Simulation summary

With HSE06 hybrid DFT, we obtain for rhombohedral potassium barium neptunium sulfide KBa3NpS6 (R-3c, rhombohedral) a calculated band gap of 1.9 eV.